Calculated properties

When a bilayer of BiTeCl (Cl-Bi-Te from the bottom) on BiTeCl (Te-Bi-Cl from the bottom) in AbC CaB stacking (sites lettered from the bottom, anions in capitals) is calculated with LDA (remark: not checked against measurements), the ΔE relative to AbC AbC stacking is 64.64 meV per unit cell and the interlayer distance between facing atomic planes is 3.459 Å.
When a parallel bilayer of GeI2 in AbC CaB stacking (sites lettered from the bottom, anions in capitals) is calculated with optB86b-vdW (remark: not checked against measurements; sensitive to the choice of valence shells), the ΔE relative to AbC AbC stacking is 78.45 meV per unit cell and the interlayer distance between facing atomic planes is 4.047 Å.
When a parallel bilayer of MgBr2 on SnSe2 midway between AbC AbC and AbC BcA stacking (sites lettered from the bottom, anions in capitals, strained to a common lattice) is calculated with optB86b-vdW (remark: not checked against measurements; sensitive to the choice of valence shells), the ΔE relative to AbC AbC stacking is 14.90 meV per unit cell and the interlayer distance between facing atomic planes is 3.334 Å.
When a parallel bilayer of CdI2-type ZnBr2 on SnSe2 midway between AbC AbC and AbC BcA stacking (sites lettered from the bottom, anions in capitals, strained to a common lattice) is calculated with LDA (remark: not checked against measurements), the ΔE relative to AbC AbC stacking is 17.75 meV per unit cell, the interlayer distance between facing atomic planes is 3.205 Å and the potential step ΔV (upper minus lower vacuum) is 116.0 mV.
We ran rev-vdW-DF2 on a bilayer of SnSSe (Se-Sn-S from the bottom) on PtSe2 in AbC CaB stacking (sites lettered from the bottom, anions in capitals, strained to a common lattice) (remark: not checked against measurements; sensitive to the choice of valence shells) and found that its ΔE relative to AbC AbC stacking is 101.34 meV per unit cell and its interlayer distance between facing atomic planes is 3.698 Å.
When a bilayer of PtSSe (Se-Pt-S from the bottom) on PtSSe (S-Pt-Se from the bottom) in AbC BcA stacking (sites lettered from the bottom, anions in capitals) is calculated with r2SCAN+rVV10 (remark: not checked against measurements), the ΔE relative to AbC AbC stacking is 0.45 meV per unit cell, the interlayer distance between facing atomic planes is 3.211 Å, the rigid-layer shear (C) mode frequency is 13.5 1/cm and the interlayer breathing mode frequency in the rigid-layer approximation is 26.5 1/cm.
When a bilayer of PtSSe (Se-Pt-S from the bottom) on ZrS2 in AbC CaB stacking (sites lettered from the bottom, anions in capitals, strained to a common lattice) is calculated with rev-vdW-DF2 (remark: not checked against measurements; sensitive to the choice of valence shells), the ΔE relative to AbC AbC stacking is 88.85 meV per unit cell and the interlayer distance between facing atomic planes is 3.573 Å.
We ran r2SCAN+rVV10 on a parallel bilayer of MgCl2 on HfS2 with its upper layer shifted 7/12 of the cell's long diagonal from AbC CaB stacking (sites lettered from the bottom, anions in capitals, strained to a common lattice, AbC AbC is at 1/3) (remark: not checked against measurements) and found that its ΔE relative to AbC AbC stacking is 11.25 meV per unit cell, its interlayer distance between facing atomic planes is 3.198 Å and its potential step ΔV (upper minus lower vacuum) is 63.6 mV.